CaWMnP2 [I-4m2] (+1% uniaxial strain along [100]) was studied in MVS, where its electronic DOS in a window of about ±0.2 eV centered on the Fermi energy equals 0.465 states/eV per atom, its spin polarization near the Fermi level equals -16.02 % and its maximum spin magnetic moment on a single atom equals 3.129 μ_B. Within rVV10, Ni2CuS6 [C2/m] is found to have an electronic DOS in a window of about ±0.2 eV centered on the Fermi energy of 0.592 states/eV per atom, a GH of 19.27 GPa, a polycrystalline Young's modulus (Hill) of 53.85 GPa and a Hill-averaged Poisson ratio of 0.397. Ta4V3 [P6/mmm] was studied in HSE06, where its electronic DOS in a window of about ±0.2 eV centered on the Fermi energy equals 0.712 states/eV per atom, its GH equals 57.28 GPa, its polycrystalline Young's modulus (Hill) equals 157.6 GPa, its elastic constant C11 equals 266.2 GPa, its elastic constant C12 equals 189.8 GPa and its elastic constant C13 equals 164.8 GPa. Within TM, Cs4CuHgAs2 [C2/m] is found to have an electronic DOS in a window of about ±0.2 eV centered on the Fermi energy of 0.572 states/eV per atom.